Computed values

revPBE+D3(BJ) gives the (10-10) surface of wurtzite InP (P63mc) (7.3 Å film) (remark: doubtful: it includes the strain energy of another functional's geometry) a surface energy σ of 0.80 J m-2. Experiment gives InP (F-43m) a surface energy of 0.86 J/m² (single crystal, (110) face, indentation bend fracture). PET-OMAD-S+D3(BJ) (machine-learned potential) predicts that a (11-20)-oriented surface of LiGaSe2 (R3m, No. 160) (film thickness 12.2 Å) has a surface energy σ of 0.48 J m-2. PBEsol predicts that a (001)-oriented surface of HfTiO4 (P-42_1m, No. 113) (film thickness 6.2 Å) has a surface energy σ of 1.00 J m-2. PBE gives a (10-10)-oriented surface of InGaBiI (P6_3mc, No. 186) (film thickness 4.4 Å) a surface energy σ of 0.12 J m-2. PBEsol predicts that a (110)-oriented surface of beta-CoAl (film thickness 10.0 Å) has a surface energy σ of 2.43 J m-2. PET-OMat-S (machine-learned potential) gives a (100)-oriented surface of TiNiGe (Pnma, No. 62) (film thickness 6.2 Å) a surface energy σ of 1.91 J m-2. r²SCAN+rVV10 predicts that a (001)-oriented surface of scheelite-type PbMoO4 (film thickness 9.2 Å) has a surface energy σ of 0.51 J m-2. PBEsol predicts that a (100)-oriented surface of C49-TiSi2 (film thickness 5.3 Å) has a surface energy σ of 2.32 J m-2. r²SCAN+rVV10 predicts that the (11-20) surface of NiAgAl2 (R-3m) (7.0 Å film) (remark: doubtful: it includes the strain energy of another functional's geometry) has a surface energy σ of 1.60 J m-2. PBE predicts that a (11-20)-oriented surface of PbGe2C (P-6m2, No. 187) (film thickness 7.9 Å) has a surface energy σ of 0.46 J m-2. LDA predicts that a (11-20)-oriented surface of CaAl2Si2 (P-3m1, No. 164) (film thickness 8.3 Å) (remark: doubtful: it includes the strain energy of another functional's geometry) has a surface energy σ of 1.04 J m-2. r2SCAN gives a (100)-oriented surface of BVS4 (I-4, No. 82) (film thickness 5.0 Å) (remark: doubtful: it includes the strain energy of another functional's geometry) a surface energy σ of -0.03 J m-2.